We ran TASK on r2SCAN geometries on heavily carbon-doped SiGe (F-43m, 1.5×10²¹ dopant atoms/cm³ on 6.25% of the silicon sites) (ordered alloy phase, periodic dopants in the neutral charge state, undoped r2SCAN lattice vectors, spin-orbit effects omitted) (remark: not checked against measurements) and found that its number of free carriers each dopant contributes to the host bands is 0.00.
We ran HSE06 + Boltzmann transport with a constant mean free path on monoclinic Au4Ca5 (space group P21/c) (DFT-r2SCAN optimised structure, c0 < a0 < b0) (remark: the same calculation in r2SCAN missed its lab check) and found that its ordinary Hall coefficient R0 in the weak-field limit at 295 K, averaged over directions (negative for electron-like carriers) is -0.951 ×10⁻¹⁰ m³/C.
We ran r2SCAN+rVV10 on r2SCAN geometries on lithium interstitial in hydrogenated SiCN glass, 39 at.% hydrogen (charge state 0, ground-state site in each structural model, averaged over models) (remark: not checked against measurements; the glass is a bond-switching model; charge or spin leaves the guest in some cells; the glass settled further in some cells) and found that its solution energy with bulk lithium as the reference state is 0.15 eV and its formation energy with μ_Li set to the energy of an isolated Li atom is -1.47 eV.
We ran PBEsol ΔSCF on r2SCAN+rVV10 geometries on a Hf atom (in C8H21HfO4; bonded to 4 O, and to 2 O of the surface) of reacted Hf(OEt)4 (turned into C8H21HfO4 (with H from the slab, on O)) on OH-terminated α-cristobalite SiO2(101) bearing 4.9 single Si–OH groups per square nanometer (at a coverage of 0.61/nm²) (remark: not checked against measurements; other products may be lower; less sure for a transition metal in a compound) and found that its core-level Hf 4f7/2 binding-energy shift (relative to Hf bonded to 4 O in gaseous Hf(OEt)4) is -0.01 eV.
When the reaction HfCl4 → HfCl3* + Cl* at a full inhibitor layer of ethanol (bound by EtOH → C2H5O* + H*; 5.1 per nm²), less one molecule per cell, on pristine C54-TiSi2(001) (supercell area 1.57 nm², p_gas = 10 Pa) is calculated with transition-state theory on r2SCAN+rVV10 (remark: not checked against measurements; from a constrained structure, not a true saddle; the inhibitors move aside, over an unknown barrier; the slab has a lower form; with estimated vibrations), the log10(k_−1/s⁻¹) for the reverse step at 250 °C is 11.3 and the log10 of the forward rate per site in s⁻¹ at 250 °C, ignoring the reverse reaction is 4.1.
When the aqueous cleavage of the Si-N bond of Si(NH2)3-NHBH2 (a cluster model of SiBN) by HF with H3O⁺ (3 further explicit waters, etchant at 1 mol/L, its parts already together, associative path) is calculated with ωB97M-V/C-PCM//B3LYP-D4 (remark: this method missed its lab check; probably overstates the barrier, as another protonated group would leave first; ωB97M-V's Si-N barriers are far below those from measured etch rates), the ΔG‡ at 25 °C (maximum rise in G from the reactants or any prior minimum) is 130.2 kJ mol⁻¹ and the log10(k_Eyring/s⁻¹) per bond at 25 °C with 1 mol/L pre-associated etchant is -10.0.
We ran r2SCAN+rVV10 on K/Ta co-substituted Sr3Ti2O7 (Ruddlesden-Popper phase, 1 K replacing Sr and 1 Ta replacing Ti in 2 f.u.) (lowest arrangement found, stress-free, space group Amm2) (remark: not checked against measurements) and found that its average K bond length is 2.727 Å, its smallest nearest-neighbor distance around K is 2.511 Å, its effective coordination number (ECN) of potassium is 8.7, its maximum atomic displacement of K relative to its ideal position is 0.10 Å, its average Sr bond length is 2.717 Å and its smallest nearest-neighbor distance around Sr is 2.444 Å.
When Ge_In defect in a free-standing InSe monolayer is calculated with rev-vdW-DF2 (remark: such values missed their lab check), the (+/0) thermodynamic transition level above the valence band edge is 1.02 eV, the (+/0) thermodynamic transition level below the conduction band edge is 0.44 eV, the position of the +1/0 defect transition level relative to E_vac is -5.13 eV, the (0/-) thermodynamic transition level above the valence band edge is 1.66 eV, the (0/-) thermodynamic transition level below the conduction band edge is -0.20 eV and the position of the 0/-1 defect transition level relative to E_vac is -4.50 eV.
When the gas-phase dissociative electron attachment e⁻ + GaMe(dmae) → Ga(dmae) + CH3⁻ (dmae: 2-dimethylaminoethoxo) is calculated with PBE0-D3(BJ)//ωB97X-D3(BJ) (remark: not checked against measurements), the 0 K thermochemical threshold energy is 1.17 eV.
We ran LDA on polar o-Hf0.5Zr0.5O2 co-doped on the cation sublattice with In (12.5%) and Nb (12.5%) (fully relaxed at zero stress, one Hf12Zr12In4Nb4O64 special quasirandom structure, uniform switching path that exchanges the polar and spacer layers) (remark: not checked against measurements; another path to the same state is lower) and found that its switching barrier Eb is 99.9 meV per formula unit.
When missing O atom with 2 F atoms added, near the boundary of amorphous HfO2 on amorphous In3GaZn2O8 (at a depth of 0.5 Å in amorphous In3GaZn2O8 from interface 2) is calculated with r²SCAN (remark: one site in one model; not checked against measurements), the EB (positive = exothermic binding) from 2 atomic F, same charge 0 on both sides of the reaction is 10.64 eV.
We ran HSE06 on r2SCAN geometries on an O atom (bonded to 1 In, 1 Ga and 1 Zn; 2.65 Å from the defect) at interstitial H (charge -1; as H on metal; nearest metals Ga at 1.7 Å, In at 2.1 Å, In at 2.4 Å, Zn at 2.8 Å and In at 3.0 Å) in amorphous In-Ga-Zn oxide (In:Ga:Zn = 1:2:1) (remark: such values missed their lab check; a learned potential made the glass; usually not the lowest form at this charge; includes a lasting rearrangement of the glass) and found that its ¹⁷O quadrupolar coupling constant C_Q is 4.71 MHz.
When Pca2₁ Hf0.5Zr0.5O2 with 3.12% Ca on cation sites, compensated by vacancies on 1.56% of O sites (fully relaxed, single Zr16Hf15CaO63 SQS) is calculated with HSE (remark: not checked against measurements), the calculated band gap (counting any defect levels) is 5.17 eV.
When gaseous CH2CHCHO (10 Pa in a N2 background of 100 Pa) is calculated with unimolecular rate theory on PBE0-D3(BJ) (remark: the same calculation in ωB97M-V missed its lab check on main-group rates; faster routes may be missing), the log10 of the upper limit to the total single-step unimolecular decomposition rate in s⁻¹ at 100 °C is -32.0, the log10 of the upper limit to the total single-step unimolecular decomposition rate in s⁻¹ at 200 °C is -21.6, the log10 of the upper limit to the total single-step unimolecular decomposition rate in s⁻¹ at 300 °C is -14.9, the log10 of the upper limit to the total single-step unimolecular decomposition rate in s⁻¹ at 400 °C is -10.2 and the temperature where the upper bound to the summed rate of one-step unimolecular decomposition pathways equals 0.01 s⁻¹ is 725 °C.
When the reaction O-H* + Ru(tmm)(CO)3 → O-Ru(CO)3(tmm·H)* (Ru(tmm)(CO)3 = tricarbonyl(trimethylenemethane)ruthenium) on hydroxylated m-ZrO2(-111) with 4.5 × 10¹⁴ bridging OH/cm² (supercell area 1.33 nm², p_gas = 10 Pa) is calculated with transition-state theory on r2SCAN+rVV10 (remark: this method missed its lab check on sticking probabilities; a lower path may exist; the product can fall back, so it assumes a further step that takes 1 s; with estimated vibrations), the log₁₀ of the net reaction rate per surface site (s⁻¹) at 150 °C, side reactions ignored is -6.8, the log₁₀ of the net reaction rate per surface site (s⁻¹) at 250 °C, side reactions ignored is -8.1, the log₁₀ of the net reaction rate per surface site (s⁻¹) at 350 °C, side reactions ignored is -8.9 and the log₁₀ of the net reaction rate per surface site (s⁻¹) at 450 °C, side reactions ignored is -9.6.
We ran B3LYP-D4/C-PCM on the second Si–N cleavage intermediate of Si(NHSiH3)2F-NHSiH3 (SiN_x cluster model) in water with NH2O⁻ as the attacking species (3 further explicit waters, etchant at 1 mol/L, associative path; at this point: adduct) and found that its r(Si–N_leaving) is 1.964 Å, its Si–O bond distance (new bond) is 1.702 Å and its angle subtended at the central atom by the added group and the leaving group is 83 degrees.
We ran r2SCAN-D4//ωB97X-D3(BJ) on gaseous Mo(O)Me⁺ (triplet, cation of: methyloxomolybdenum) (remark: the singlet is spin-contaminated, so the true gap is probably about twice this) and found that its electronic energy of the singlet state with respect to the triplet state is 0.23 eV.
When SiH(CH3)3 adsorbed on the Ru(0001) surface is calculated with r2SCAN+rVV10//rev-vdW-DF2 (remark: the same calculation in rev-vdW-DF2 missed its lab check), the Ead (negative = bound) is -0.57 eV and the ΔE_form with CH4, SiH4 and H2 gases as the energy reference is 0.16 eV.
We ran r2SCAN+rVV10 on wurtzite AlN with Mg on 4.17% of the cation sites and Ge on 4.17% of the cation sites (stress-free, one quasi-random Al44Mg2Ge2N48 cell, single domain) (remark: not checked against measurements) and found that its elastic modulus C11 is 397 GPa, its elastic modulus C12 is 138 GPa, its elastic modulus C13 is 105 GPa, its elastic modulus C33 is 375 GPa and its elastic modulus C44 is 119 GPa.
When the reaction Mo(CH3C(CH2)(CH3)N)((CH3)3CN)* → Mo((CH3)3CN)* + CH3C(CH2)(CH3)N* on Si-terminated tetragonal MoSi2(112) is calculated with harmonic transition-state theory on RPBE//rev-vdW-DF2 (remark: a much lower path may exist; no saddle, and the path may rise further), the log10(k1/s⁻¹), forward step, T = 200 °C is -2.3, the log10(k1/s⁻¹), forward step, T = 300 °C is 0.3 and the log10(k1/s⁻¹), forward step, T = 400 °C is 2.1.
When substitutional Cr on the Al site (CrAl) in magnesium aluminate spinel is calculated with DD-RSH-CAM (remark: the carriers may be the host's own; a charge may not be stable; this method missed its lab check), the highest stable defect charge state is 3 e.
When an extra Ru atom in amorphous Si2N2O (charge +3, Fermi level at mid-gap, mean over cells' lowest sites) is calculated with r2SCAN+rVV10 on r2SCAN geometries (remark: not checked against measurements; a learned potential made the glass; the guest binds to a flaw of the glass in some cells), the solution energy with bulk ruthenium as the reference state is 7.95 eV and the formation energy with μ_Ru set to the energy of an isolated Ru atom is 1.28 eV.
We ran ωB97M-V/C-PCM//B3LYP-D4 on the aqueous cleavage of the Si-N bond of Si(OSiH3)(NH2)2-NHSiH3 (a cluster model of silicon oxynitride) by OH⁻ (3 further explicit waters, etchant at 1 mol/L, associative path) (remark: this method missed its lab check; in ωB97M-V/SMD it lies below a neighboring minimum, so is no barrier from that side) and found that its ΔG(separated reactants → Si-N cleavage TS3) at 25 °C is 52.7 kJ mol⁻¹.
When the aqueous half-reaction [Ir(OH)2(H2O)4]²⁺ + H⁺ + e⁻ ⇌ [Ir(OH)(H2O)5]²⁺ is calculated with PBE0-D3(BJ)/SMD//B3LYP-D4 with no outer waters (remark: the same calculation in ωB97M-V/SMD missed its lab check; the method's mean absolute error on like measurements is 0.38 V), the standard reduction potential on the SHE scale is 1.07 V.